First-principles data

r2SCAN+U run on BaFe(PO4)2 [C2/m] finished: mean free path at which the normalized cumulative κph reaches 0.5 at 300 K in r²SCAN+U BTE calculations = 4.7 nm, four-phonon scattering fraction for heat-carrying modes at 300 K from the Boltzmann transport equation with r2SCAN+U = 20.7 %
DFT-HSE06 run on β-TaON [P21/c] finished: net spin moment = 0.00 μB per atom
r2SCAN+U run on BaSr2Y2Cu2PtO10 [Cm] finished: incompressibility = 116 GPa
r2SCAN's bands fitted to HSE06's (with spin-orbit coupling) run on trigonal diyttrium dioxide sulfide finished: electronic band gap used (HSE06 hybrid functional, spin-orbit effects included) = 4.12 eV
DFT-r2SCAN run on Zn3BeTe4 [I-42m] finished: cell volume per atom = 27.0 A^3/atom
r2SCAN+rVV10 run on CdZnSi2As4 [I-4] finished: κL along the highest-κ direction at 300 K (r2SCAN, BTE) = 11.87 W/m·K
DFT-HSE06 run on trigonal yttrium oxide fluoride finished: lattice thermal conductivity along the a axis at 300 K from the Boltzmann transport equation with HSE06 = 7.05 W/m·K, lattice contribution to the thermal conductivity along b at 300 K (Boltzmann transport, HSE06 hybrid functional) = 7.05 W/m·K, κL along c at 300 K (HSE06, phonon BTE) = 4.62 W/m·K, mean free path above which phonons carry half of the heat at 300 K (Boltzmann transport, HSE06) = 16.9 nm, directionally averaged lattice thermal conductivity κL of the isotopically pure crystal at 300 K from the HSE06 phonon BTE = 6.24 W/m·K, four-phonon contribution to the total scattering rate of heat-carrying phonons at 300 K (HSE06) = 6.59 %
r2SCAN+rVV10 run on PrNi2Bi2 [P4/nmm] (remark: 4f moments left out) finished: net spin moment = 0.00 μB per atom
r2SCAN+rVV10, from the Fermi surface run on Pd2SbTe [P-6m2] finished: average unscreened plasma frequency = 5.59 eV
optB86b-vdW run on dipotassium cyanamide [C2/m] finished: crystallographic density Dx = 2.22 g/cm³, energy above the convex hull of competing phases = -149 meV per atom
Boltzmann equation in PBEsol run on CsLiZnS2 [I-4m2], temperature: 300, grain: 50 finished: average phonon thermal conductivity at 300 K from Boltzmann transport with the PBEsol functional = 2.41 W/m·K, smallest principal value of the PBEsol BTE lattice thermal conductivity tensor at 300 K = 1.46 W/m·K, PBEsol-BTE phonon thermal conductivity anisotropy factor (maximum/minimum) at T = 300 K = 1.98, average fractional linewidth Γ/ω at T = 300 K from the phonon BTE with PBEsol force constants = 2.00 %, interband tunnelling share of κ_lat at 300 K (Boltzmann equation, PBEsol functional) = 2.47 %, κl,avg (300 K, grain size 50 nm, BTE/PBEsol) = 1.51 W/m·K
optB86b-vdW run on SrSbSe2F [P4/nmm] finished: E_f = -1.79 eV atom⁻¹